{"formula": "Si", "case": "Sn substitutional adjacent to a Se substitutional, charge +1, spin 1/2, about C3v symmetry, nucleus: Si with 4 Si at 2.35 to 2.36 Å, 3.87 Å from the atom with the most spin, mean of 3 alike", "xc": "PBEsol on HSE06 geometries", "remark": "probably depends on the cell's size", "Voronoi atomic spin population ρ [electrons]": 0.007}